DFT results

crystal; system; theory; remark; result
substitutional S on a top-layer Ti site of the Si/Ti-terminated C54 TiSi2(131) surface; shortest axis a, longest axis c, sulfur relaxes out of the lattice site; rev-vdW-DF2; metastable, as the impurity lies lower away from the site; "height h of S above the top atoms of the bare surface 0.99 Å; off-center displacement of S 1.71 Å; shortest d(S–Si) 2.15 Å; shortest d(S–Ti) 2.43 Å; atoms-in-molecules (AIM) charge of sulfur -1.01 e; maximum displacement of the host atoms 0.31 Å"
S_Si defect 3.3 Å beneath the Ni/Si-terminated (010) surface of NiSi; b < a < c setting; rev-vdW-DF2; -; "height h of S above the top atoms of the bare surface -3.30 Å; off-center displacement of S 0.07 Å; shortest d(S–Ni) 2.21 Å; atoms-in-molecules (AIM) charge of sulfur -0.54 e; maximum displacement of the host atoms 0.09 Å"
S_Si defect 3.8 Å beneath the Co/Si-terminated (110) surface of CoSi2; -; rev-vdW-DF2; -; "height h of S above the top atoms of the bare surface -3.85 Å; off-center displacement of S 0.07 Å; shortest d(S–Co) 2.18 Å; atoms-in-molecules (AIM) charge of sulfur -0.55 e; maximum displacement of the host atoms 0.14 Å"
S_Ru defect 4.2 Å beneath the Al/Ru-terminated (110) surface of RuAl; -; rev-vdW-DF2; -; "height h of S above the top atoms of the bare surface -3.69 Å; off-center displacement of S 0.66 Å; shortest d(S–Al) 2.35 Å; shortest d(S–Ru) 2.52 Å; atoms-in-molecules (AIM) charge of sulfur -1.10 e; maximum displacement of the host atoms 0.43 Å"